Simulation summary

At the PBEsol+D3 level, a two-dimensional (2D) nanosheet of gamma-InSe (2-layer) shows an energy of cleavage of 0.4 J m-2.
According to r2SCAN+rVV10, a two-dimensional (2D) nanosheet of Sn2O3 (No. 148) (layer number N = 1) has an energy of cleavage of 0.2 J m-2.